Cr3Au intermetallic (Pm-3n) was studied in r2SCAN, where its heat of formation equals 0.57 eV/atom.

Within HSE06+D3(BJ), C6H8N3O5Re (P-1) is found to have a heat of formation of -0.56 eV/atom.

Ag4PtCu3 intermetallic (C2/m) was studied in vdW-DF-cx (remark: doubtful: it includes the strain energy of another functional's geometry), where its heat of formation equals 0.08 eV/atom.

RuIrCo6 intermetallic (Pmm2) was studied in PBEsol, where its heat of formation equals 0.09 eV/atom.

LaAgO3 (Ama2) was studied in WC (remark: doubtful: it includes the strain energy of another functional's geometry), where its heat of formation equals -1.86 eV/atom.

Rb4HfS4 (rubidium hafnium sulfide) (I-42m) was studied in LDA (remark: doubtful: it relaxed to a cell whose proportions differ from the given one's by over 8%), where its heat of formation equals -1.46 eV/atom.

MgHg4SeTe4 (Imm2) was studied in PET-OMAD-S (machine-learned potential), where its heat of formation equals -0.28 eV/atom.

Within HSE06, La3RuPb intermetallic (Pm-3m) is found to have a heat of formation of -0.54 eV/atom.

Within r2SCAN, NbPtAg3Pd intermetallic (C2/m) is found to have a heat of formation of -0.07 eV/atom.

Cr6CSe2 (C2/m) was studied in PET-OMat-S (machine-learned potential), where its heat of formation equals 0.04 eV/atom.

Ba2Ni3Sb2O2 (I4/mmm) was studied in PBEsol, where its heat of formation equals -1.10 eV/atom.

HfPd6Ag (Cmmm) (Cmmm order) was studied in PET-OMat-S (machine-learned potential), where its heat of formation equals -0.47 eV/atom.

Within r2SCAN, Y3ScGeBiSe2 (Pm) is found to have a heat of formation of -1.53 eV/atom.

CrHfCN (P21/c) was studied in GAM (remark: doubtful: it includes the strain energy of another functional's geometry), where its heat of formation equals -0.12 eV/atom.

Within vdW-DF3-opt2, TiNbRh6Tl4 (Cmmm) (remark: doubtful: it includes the strain energy of another functional's geometry) is found to have a heat of formation of -0.15 eV/atom.

Mo3Ir4Co intermetallic (Cmm2) was studied in r²SCAN+rVV10, where its heat of formation equals -0.05 eV/atom.

Ti5Ag3Ga2 intermetallic (P3m1) was studied in PET-OMat-S (machine-learned potential), where its heat of formation equals -0.04 eV/atom.

Within PET-OMAD-S (machine-learned potential), Lu4SnTe4 (lutetium tin telluride) (C2/m) is found to have a heat of formation of -1.01 eV/atom.

Within PBEsol, Cd3Be2SSe4 (R3m) is found to have a heat of formation of -0.57 eV/atom.

Sc4S2TeSeCl4 (Cm) was studied in r²SCAN+D3(BJ), where its heat of formation equals -2.14 eV/atom.

Mn3Cr5 intermetallic (Im-3m) was studied in AM05 (remark: doubtful: it includes the strain energy of another functional's geometry), where its heat of formation equals 0.02 eV/atom.

In4PSb3 (I222) was studied in MS-B86bl (remark: doubtful: it includes the strain energy of another functional's geometry), where its heat of formation equals 0.07 eV/atom.

TaPt3 intermetallic (Pmmn) was studied in OFR2, where its heat of formation equals -0.73 eV/atom.

ZnAlSbSe (R3m) was studied in HSE06, where its heat of formation equals -0.56 eV/atom.